non-crystalline In-Ga oxide of metal composition In:Ga = 1:5, Ga atom (bonded to 5 O; 3.31 Å from the defect) at interstitial H (charge -1; as a hydroxyl; nearest metals Ga at 2.6 Å, Ga at 2.6 Å, Ga at 2.7 Å, Ga at 2.8 Å and Ga at 2.8 Å) by HSE06 on r2SCAN geometries (remark: such values missed their lab check; a learned potential made the glass; metals trap two of the electrons, and in HSE06 such forms are almost never as stable as charge +1; includes a lasting rearrangement of the glass; the sign means little, as η is near 1) -> ⁷¹Ga quadrupolar coupling constant C_Q 13.4 MHz
columbium (Im-3m, no. 229), [110] tensile deformation with full transverse and shear relaxation by r2SCAN -> dilatation at 1% applied strain in tension 0.1 %, dilatation at 1.75% applied strain in tension 0.1 %, dilatation at 2.5% applied strain in tension 0.2 %
a-InGaZnO4 model prepared by cooling at 3 K/ps, nearest metal to an H on metal at an O vacancy holding one H (charge +1) by r2SCAN ΔSCF (remark: not checked against measurements; a learned potential made the glass; without the cell's charged background, about 0.2 eV higher per unit of positive charge; some sites include a lasting rearrangement of the glass) -> mean In 3d core-level binding-energy shift over 5 In sites (relative to the In mean in the defect-free film) 0.19 eV, min. ΔBE(In 3d) (5 In sites, vs. mean In BE of the defect-free film) -0.31 eV, ΔBE(In 3d) relative to the In mean in the defect-free film (max of 5 In sites) 0.67 eV, mean Zn 2p core-level binding-energy shift over 7 Zn sites (relative to the Zn mean in the defect-free film) 0.25 eV, min. ΔBE(Zn 2p) (7 Zn sites, vs. mean Zn BE of the defect-free film) -0.08 eV, ΔBE(Zn 2p) relative to the Zn mean in the defect-free film (max of 7 Zn sites) 0.70 eV
polar orthorhombic (Pca21) HfO2 with Sc on 12.5% of the cation sites and Nb on 12.5% of the cation sites, zero external stress, random alloy modelled by one Hf24Sc4Nb4O64 SQS by r2SCAN+rVV10 -> effective CN of O 3.4, mean interatomic distance from O to its bonded neighbors 2.115 Å
freestanding (100)-oriented HfO2 thin film 6 cation layers thick, cut from the ferroelectric orthorhombic Pca2_1 phase, top and bottom surfaces each with 2 adsorbed HF per 25 Å² cell, polar direction c by r2SCAN+rVV10 (remark: not checked against measurements) -> ⟨M–OH⟩ bond length for surface OH shared by 2 metal centers 2.11 Å, avg. OH Bader charge (at the surface, bound to 2 cations) -0.63 e
CoCl2* + H* -> CoCl* + HCl* on Co/Si-terminated CoSi (100) by rev-vdW-DF2 -> transition-state Co–Cl bond length for the bond being broken 2.88 Å, r(Cl···H) of the newly forming bond in the transition structure 1.30 Å, magnitude of the imaginary vibrational wavenumber at the saddle point, slab kept rigid 24 cm^-1, q_ads(TS), net Bader charge -0.48 e, zero-point energy contribution to the forward activation barrier 0.00 eV
monoclinic-phase (001) HfO2 on top of a-SiO2, O atom (bonded to 4 Hf at 2.11 to 2.52 Å; 2.5 Å from the defect's centre; 2.6 Å into the monoclinic HfO2 from the interface) at an O vacancy (charge 0; 1.5 Å into the monoclinic HfO2 from the interface) in a stack by r2SCAN ΔSCF on HSE06 geometries (remark: atoms' shifts narrowly missed their lab check; one small model of the interface) -> O 1s CLS vs. the same atom with the defect absent 0.04 eV
wurtzite Al0.67Sc0.33N with C and O substituting for 2.08% and 2.08% of the anions, respectively, zero external stress, random alloy modelled by one Al32Sc16CN46O SQS by HSE06 -> static dielectric constant perpendicular to c at fixed strain 9.28, static dielectric constant parallel to c at constant strain, ε∥^S 13.33
D022-Ga3Ti by r2SCAN with spin–orbit coupling (remark: not checked against measurements) -> ballistic conductance per unit area across the (001) plane 0.496 ×10¹⁵ S/m², ballistic conductance per unit area across the (100) plane 0.548 ×10¹⁵ S/m², ballistic conductance per unit area across the (110) plane 0.499 ×10¹⁵ S/m², ballistic conductance per unit area across the (101) plane 0.549 ×10¹⁵ S/m², ballistic conductance per unit area across the (111) plane 0.505 ×10¹⁵ S/m², ballistic conductance per area, mean over all planes 0.525 ×10¹⁵ S/m²
Σ33 (225)[1-10] STGB in FCC Rh by PBEsol (remark: not checked against measurements; a lower structure may exist; the work of separation may be too high; may not be converged) -> separation work 4.65 J/m^2
antipolar orthorhombic Pbca HfO2 with a cerium cation fraction of 6.25%, in-plane lattice fixed to the polar phase's (111) plane at +3% biaxial strain, most stable orientation of this phase, one Hf30Ce2O64 special quasirandom structure by LDA (remark: not checked against measurements) -> energy difference from the polar Pca2_1 film, E − E_film(Pca2_1) -7.0 meV per formula unit
elemental silicon, substitutional B atom complexed with a substitutional Se atom, charge +1, atom: B with 3 Si at 2.08 Å and 1 Se at 2.46 Å, part of the defect by HSE06 ΔSCF on r2SCAN geometries (remark: such values missed their lab check, which had only other elements; one k-point can split like atoms by about 0.3 eV) -> B 1s core-level binding energy shift relative to substitutional B on the Si site in charge state -1 1.87 eV
gaseous AsH2Br⁺, doublet, cation of: bromoarsine by ωB97X-D3(BJ) -> As–H interatomic distance (central atom to ligand) 1.502 Å, As-Br internuclear distance 2.204 Å, minimum Br-As-H angle 108 deg, largest Br–As–H bond angle 109 deg, angle H-As-H 110 deg
SiCl3I(a) → SiCl2I(a) + Cl(a) on the Si-terminated (110) face of Mo3Si by optB88-vdW//rev-vdW-DF2 (remark: not checked against measurements; an adsorbed state has a lower form, perhaps behind a barrier) -> reaction energy for separately adsorbed reactants and products -1.29 eV
gaseous Sc(OMe)3, name: trimethoxoscandium by PBE0-D3(BJ)//ωB97X-D3(BJ) (remark: not checked against measurements) -> VIE 8.85 eV, adiabatic IP 8.73 eV, adiabatic electron affinity (AEA) 0.34 eV, vertical electron detachment energy of the anion 0.54 eV
alpha-quartz SiO2 (P3221), N on O's site next to interstitial F, in its lowest form at each charge by HSE06 (remark: the supercell may bias an open shell's anisotropy; not checked against measurements) -> (0/-1) charge transition level above the VBM at +1.5% hydrostatic volume change 4.392 eV, thermodynamic transition level ε(0/-1) relative to the valence band maximum under +2% biaxial strain in the (001) plane 4.269 eV, (0/-1) charge transition level above the VBM at -1% strain under uniaxial stress along [100], most favorable defect orientation 4.492 eV, (0/-1) charge transition level above the VBM at +1% strain under uniaxial stress along [100], most favorable defect orientation 4.392 eV
gaseous Mo(CO)4(PMe3)⁻, doublet, anion of: tetracarbonyl(trimethylphosphine)molybdenum by ωB97X-D3(BJ) -> q_Hirshfeld(Mo) 0.07 e, lowest CO ligand charge (Hirshfeld) -0.31 e, max. signed Hirshfeld charge on one CO ligand -0.24 e, Hirshfeld charge on the trimethylphosphine ligand 0.05 e, unpaired spin population on molybdenum from Hirshfeld analysis 0.36, minimum Hirshfeld spin population on a single CO ligand -0.05
Pbcn-phase HfO2 with Mn substituting 6.25% of the cations, compensated by O vacancies at 3.12% of O sites, zero external stress, random alloy modelled by one Hf30Mn2O62 SQS by HSE06 on r2SCAN+rVV10 geometries (remark: not checked against measurements) -> theoretical bandgap energy (counting any defect levels) 3.42 eV
amorphous multicomponent oxide with In, Ga and Zn cations in a mole ratio of 4:2:3, O atom (neighbours Ga at 1.82 Å (which has 4 O), Zn at 1.99 Å (5 O), In at 2.08 Å (6 O); 3.38 Å from the defect) at an O vacancy (charge 0; the missing O was bonded to 1 In and 2 Ga; nearest metals Ga at 1.5 Å, In at 1.7 Å, Ga at 2.9 Å, In at 3.0 Å and Zn at 3.2 Å), convolved with a 1 eV broadening function, energies calibrated on the observed peak of ZnO by r2SCAN with a full core hole (remark: such values missed their lab check; a learned potential made the glass) -> oxygen K-edge photoabsorption onset (defined by σ reaching 0.25 Mb) 531.92 eV, E_centroid (O K-edge XAS, 528–548 eV) 538.72 eV, position of the 1st of 3 absorption peaks at the O K edge 533.8 eV, absorption peak position E_peak at the O K edge (peak 2 of 3) 538.5 eV, O K-edge XANES peak position (peak 3 of 3) 540.8 eV
platinum monosilicide (Pnma, no. 62), free-standing 0.6 nm thick (001) film, 8 atomic layers thick, Si surface and Pt subsurface layers on each side, 0.66 Å apart before relaxation by PBEsol on rescaled r2SCAN geometries (remark: this method missed its lab check on elements' work functions) -> work function Φ 4.74 eV
adsorbate-free CoSi2(111) cut to expose an intact Si-Co-Si sandwich layer, surface Co atom (bonded to 7 Si, and to Si of the adsorbate; 0.4 Å below the adsorbate-free surface's top heavy atom) beside reacted Si2Cl6 (split into Cl5Si2 (on Co) and Cl (on Co and Si)), at a coverage of 0.91/nm² by r2SCAN ΔSCF on r2SCAN+rVV10 geometries (remark: its lab check passed, but had no case like this; other products may be lower) -> cobalt 2p3/2 core-electron binding energy shift (ΔCEBE) from the same level in the substrate 0.15 eV, initial-state component of the Co 2p3/2 binding energy shift with respect to the substrate line 0.27 eV, Co 2p3/2 XPS shift due to final-state effects, measured from the substrate's own peak -0.12 eV
amorphous-phase Ga2O3, O atom (neighbours Ga at 1.94 Å (which has 5 O), Ga at 2.01 Å (5 O), Ga at 2.04 Å (6 O), Ga at 2.04 Å (5 O)), defect-free, melt-quenched sample 4, broadened by 1 eV, energy scale aligned to the experimental peak of ZnO by r2SCAN with a full core hole (remark: such values missed their lab check; a learned potential made the glass) -> oxygen K-edge photoabsorption onset (defined by σ reaching 0.25 Mb) 532.68 eV, E_centroid (O K-edge XAS, 528–548 eV) 539.07 eV, position of the 1st of 2 absorption peaks at the O K edge 534.5 eV, absorption peak position E_peak at the O K edge (peak 2 of 2) 541.0 eV
pristine (0001) facet of alpha-Al2O3, gain peak (mostly the symmetric C-H stretch of CH3 bonded to Si) in the infrared difference spectrum (after less before, reacting groups only, field normal to the surface, 20 cm-1 line width) of the step SiMe3(NMe2) → SiMe3* + NMe2*, in-plane cell area of 1.4 nm² by r2SCAN+rVV10 (remark: such values missed their lab check in r2SCAN+rVV10; the product may have lower forms) -> wave number (harmonic) 3001 cm^-1
Li2PdAl (F-43m), r2SCAN structure by r2SCAN with spin–orbit coupling + Boltzmann transport with a constant mean free path (remark: the same calculation in r2SCAN missed its lab check; the mean Hall coefficient's sign depends on the scattering that is assumed) -> ordinary Hall coefficient R0 in the weak-field limit at 295 K (negative for electron-like carriers) -0.067 ×10⁻¹⁰ m³/C